First-principles data

r2SCAN meta-GGA gives a Ga atom (bonded to 4 O; 3.95 Å from the defect) at interstitial H (charge -1; as a hydroxyl; nearest metals Zn at 2.5 Å, Zn at 2.5 Å, Zn at 3.2 Å, Ga at 3.6 Å and In at 3.6 Å) in low-density amorphous InGaZnO$_{4}$ (4.75 g/cm³) (remark: not checked against measurements; a learned potential made the glass; metals trap two of the electrons, and in HSE06 such forms are almost never as stable as charge +1; without the cell's charged background, about 0.2 eV higher per unit of positive charge; with the core hole its sign may differ) an initial-state Ga 1s binding-energy shift (relative to its element's mean in the defect-free film) of -0.04 eV and an initial-state Ga 1s binding-energy shift (relative to the same atom without the defect) of 0.09 eV.